{"formula": "Pt12In3Bi", "sg": "P4/mmm", "xc": "DFT (r2SCAN)", "principal EFG component V_zz at the Bi site [×10²¹ V/m²]": 8.59, "EFG asymmetry (Bi)": 0.00, "Bi quadrupolar coupling constant C_Q (absolute value) [MHz]": 87.7, "Bi NQR frequency ν_NQR (highest line) [MHz]": 14.6}